Computed values

gaseous SeO2(OH) (name: hydroxodioxoselenium) was studied in ωB97X-D3(BJ), where its max. Hirshfeld spin on one terminal O atom at the central Se equals 0.33 and its Hirshfeld spin population on the hydroxo ligand equals 0.10.
amorphous Y2O3 with one added Cu atom (E_F = (E_VBM + E_CBM)/2) was studied in PBEsol on r2SCAN geometries (remark: not checked against measurements; a learned potential made the glass), where its equilibrium charge state equals 1 e.
a free-standing (-201) film of 6 cation layers cut from β (C2/m) Ga2O3 (indexed on a 12.2 × 3.0 × 5.8 Å cell, 2×1 cell, with 2 HCl taken up on each face per 45 Å² cell) was studied in r2SCAN on r2SCAN+rVV10 geometries (remark: not checked against measurements), where its surface energy γ (mean of both faces, relative to the crystal and free HCl at 0 K) equals -0.27 J/m^2, its energy relative to the bulk β (C2/m) phase and free HCl at 0 K equals -62.0 meV per cation and its integral adsorption energy per HCl, starting from the uncovered film (negative for exothermic uptake) equals -1.883 eV.
Within r²SCAN, a P dopant on a Si site in zircon-type HfSiO4 (total magnetic moment 0 μB for q = -1 and 1 μB for q = -2) (remark: it has rearranged away from the named sites; one charge is never the lowest (negative U); one charge would lose its carrier to a band; such energies were too low in their lab check) is found to have a vertical photoionization energy for electron emission from charge state -2 of 2.08 eV and a vertical emission energy for radiative capture of a hole by the defect in charge state -2 of 3.92 eV.
atomic N adsorbed on 4H-SiC(0001), with one H on each top Si atom (coverage of 1.02 × 10¹⁴ cm⁻²) was studied in r2SCAN+rVV10 (remark: at best metastable, as a reacted form is lower in r2SCAN+rVV10; a bond of the surface opens), where its shortest bond from adsorbate N to surface Si equals 1.75 angstrom and its shortest bond from adsorbate N to surface C equals 1.44 angstrom.
Within HSE06-D3//r2SCAN+rVV10, tBuCOOH adsorbed on amorphous SiO2 with 2.1 OSiMe3 and 2.1 OH per nm² (coverage 0.69 per nm², reacted: C6H13O2 (with CH3 from the surface, on Si)) (remark: not checked against measurements; one small patch, and a learned potential made the glass; the surface is metastable, as it has a lower form; other products may be lower) is found to have a reactive adsorption energy from the gas (negative if exothermic) of -1.20 eV.
Within PBE0-D3(BJ), the gas-phase reaction ZnMe(NiPr2) → ZnMe + NiPr2 is found to have a Zn-N bond length to the leaving ligand in the reactant of 1.819 angstrom, a total Wiberg-Mayer bond order to the leaving ligand of 0.48, a relaxed force constant of the cleaved bond, before cleavage of 323 N/m, a q_Bader(LG), reactant (LG = leaving group) of -0.54 e and a ΔE_elec for dissociation into unrelaxed fragments of 307 kJ/mol.
Si/Ti-terminated Ti5Si3(0001) with one Si atom 2.6 Å below the surface replaced by F (off-site relaxation of F) was studied in rev-vdW-DF2 (remark: this method missed its lab check on pure metals), where its E_sub (F from HF(g) − ½H2(g), Si to Si(s)) equals 2.07 eV.
Within RPBE//r2SCAN+rVV10, the etch step *CuBr + *Br → CuBr2(g) (the Cu is an adatom, and takes Br from the terrace) on Cu(100) with 3.9 Br/nm² on the terrace (1.01 nm² surface cell) (remark: not checked against measurements) is found to have a surface reaction energy before product desorption of -0.23 eV.
A surface O atom (bonded to H and Hf, and to Si of the adsorbate; 0.1 Å above the adsorbate-free surface's top heavy atom) beside intact adsorbed SiF4 on hydroxyl-covered monoclinic HfO2(-111) with OH densities of 2.3 nm⁻² (terminal) and 2.3 nm⁻² (bridging) (coverage 0.76 × 10¹⁴ cm⁻²) was studied in r2SCAN+rVV10, where its interatomic distance between bonded O and H atoms equals 0.96 angstrom, its interatomic distance between bonded O and Hf atoms equals 2.11 angstrom and its substrate–adsorbate bond distance d(O–Si) equals 1.80 angstrom.
The reaction Sn* + 4 F* + 3 SiH4(g) → Sn vacancy + SnH3F(g) + 3 SiH3F(g) at a top Sn atom (originally bonded to 5 O and 1 F) on fluorinated rutile SnO2(110), with 9.3 F per nm² (1.29 nm² cell) was studied in r2SCAN+rVV10 (remark: this method missed its lab check on which materials etch; sensitive to the slab's thickness), where its overall reaction energy, normalised to the number of atoms removed equals 3.58 eV.
Within detailed balance with unit sticking on optB88-vdW//rev-vdW-DF2, AlH2(Me-amd) adsorbed on Al/Ir-terminated IrAl(110) (Me-amd: N,N'-dimethylacetamidinate) (remark: the same calculation in rev-vdW-DF2 missed its lab check on binding energies; a bond is so stretched that an adsorbate may be little more than its pieces) is found to have a desorption rate constant at 200 °C, log10(k/s⁻¹) of -21.5, a desorption rate constant at 300 °C, log10(k/s⁻¹) of -14.7 and a desorption rate constant at 400 °C, log10(k/s⁻¹) of -10.0.